Simulation summary

At the r2SCAN level, As substituting for Si in Nb2Cr3Si (P63/mmc) (1 in 6) shows a density of states N(E) averaged over approximately E_F ± 0.4 eV of 0.521 states/eV per atom.

At the r2SCAN level, Ti2Hf2Se5Te3 (Pm) shows a density of states N(E) averaged over approximately E_F ± 0.4 eV of 0.320 states/eV per atom.

At the r2SCAN level, Ti-site W (W_{Ti}) in L12 Co3Ti (Pm-3m) (substitution level 1/8) (remark: doubtful) shows a density of states N(E) averaged over approximately E_F ± 0.4 eV of 0.771 states/eV per atom, a spin polarization ratio near the Fermi energy of -82.15 %, a total spin magnetic moment of the cell of 20.95 Bohr magnetons and a maximum spin magnetic moment on a single atom of 1.242 Bohr magnetons.

At the HISS level, Pt-site Ir (Ir_{Pt}) in PdPt2LaSi2 (C2/m) (substitution level 1/8) shows a density of states N(E) averaged over approximately E_F ± 0.4 eV of 0.249 states/eV per atom.

According to LDA, a neutral Ga-on-In antisite (site 2 of 2) in InGaSb2 (R3m) (32-atom cell) has a density of states N(E) averaged over approximately E_F ± 0.4 eV of 0.078 states/eV per atom.

At the rev-vdW-DF2+U level, Ca-site Sb (Sb_{Ca}) in perovskite MoCaO3 (with 25% antimony) shows a density of states N(E) averaged over approximately E_F ± 0.4 eV of 0.191 states/eV per atom.

At the LDA level, NbMo4PtAl2 (Pm) shows a density of states N(E) averaged over approximately E_F ± 0.4 eV of 0.657 states/eV per atom.

According to HSE06, Si substituting for N (6-fold site) in ZnWN2 (P63mc) (25% Si) has a density of states N(E) averaged over approximately E_F ± 0.4 eV of 0.255 states/eV per atom.